4H-carborundum, silicon self-interstitial (Siᵢ), 4H polytype, charge -1, spin 1/2, about C1 symmetry, nucleus: C with 4 Si at 1.79 to 1.94 Å, 1.85 Å from the atom with the most spin by r2SCAN on HSE06 geometries (remark: this charge is never the stable one; in a test radical the isotropic part was over 25% off the all-electron value) => A_iso(¹³C) 21.8 MHz, dipolar part of the ¹³C hyperfine interaction, (A∥ − A_iso)/2 3.86 MHz